3R-MoS2 (R3m), sheet, 4 layers; DFT (LDA) (remark: doubtful); conduction band minimum below the vacuum level: 4.31 eV [measured: MoS2 (P63/mmc): electron affinity = 4 eV]